Task: estimate the AM05 result for NbVPt3Zn intermetallic [I4/mmm] (remark: doubtful: it includes the strain energy of another functional's geometry).
Answer: ΔE_mix vs. P4/mmm V2Pt3Zn and P4/mmm Nb2Pt3Zn 8.921 meV/atom